First-principles data

* HI* → H* + I* on Cl-precovered Rh(111) (7.0 Cl/nm²), 1.01 nm² cell: r²SCAN+rVV10//rev-vdW-DF2 (remark: not checked against measurements; an adsorbed state may be short-lived; the slab's lower magnetic state isn't used) reaction energy with each species adsorbed separately -0.97 eV